Calculated properties

With r2SCAN+rVV10, we obtain for MoCl5 adsorbed on a full inhibitor layer of aniline (bound by aniline + OH* → C6H6N* + H2O; 4.6 per nm²) on ($\bar{1}$11) facet of monoclinic HfO$_2$ bearing 2.3 terminal and 2.3 bridging hydroxyl (OH) groups per square nanometer (1.31 nm² supercell) a shortest distance from the molecule's Cl to an inhibitor's H of 2.71 Å, a height of the precursor's Mo above the undisturbed layer's top heavy atom of 3.3 Å and a net Bader charge of the adsorbed molecule of -0.37 e.